Calculated properties

Crystal & System & Functional & Remark & Result \\
\hline
hydrogen-terminated Si(110) surface with one H atom bonded to each topmost Si & reaction Si-H* + Ti(NMe2)4 → Si-Ti(NMe2)3* + HNMe2 (ligand exchange on a hydrogen-ended surface), 1.25 nm² cell & r²SCAN+rVV10 & - & zero-point energy correction to the reaction energy (separated reactants to separated products) 0.10 eV \\
Ge(100)-(2×1), with one H on each dimer atom & etch step (*Ge)2(*GeH)GeH + H(g) → (*Ge)(*GeH)GeH2 + *Ge• (H• breaking the Ge-Ge back bond), 1.28 nm² cell & r²SCAN+rVV10 & - & difference in zero-point vibrational energy between the product and the separated reactants 0.19 eV \\
SiO$_2$(101) surface (α-cristobalite) bearing 4.9 OH/nm² as single silanols & reaction O-Sb(OEt)2* + O → O-Sb(OEt)(OCHMe)* + OH (hydrogen abstraction by a radical; following O-H* + Sb(OEt)3 → O-Sb(OEt)2* + EtOH; the grafted Sb is bonded to one O of the surface), 1.63 nm² cell & r²SCAN+rVV10 & - & zero-point energy correction to the reaction energy from the separated reactants to the separated products -0.16 eV \\
Si0.5Ge0.5(100)-(2×1), with one F on each dimer atom & etch step (*Ge)(*Si)(*SiF)GeF + H(g) → (*Si)(*SiF)GeHF + *Ge• (H• breaking the Ge-Ge back bond), at a site with one Ge that starts bonded to F at 1.75, Si at 2.40, Si at 2.47 and Ge at 2.43 Å, whose 2.43 Å bond breaks, 1.22 nm² cell & r²SCAN+rVV10 & one random arrangement of the alloy & zero-point energy difference, product minus isolated reactants 0.19 eV \\
β-Si3N4(0001) with 6.0 NH2 and 6.0 NH per nm² & reaction N-SiHCl2* + NH2 → N-SiCl2(NH2)* + H (ligand's substitution by a radical; following N-H* + SiHCl3 → N-SiHCl2* + HCl; the grafted Si is bonded to one NH of the surface), 1.50 nm² cell & r²SCAN+rVV10 & - & zero-point energy correction to the reaction energy from the separated reactants to the separated products -0.02 eV \\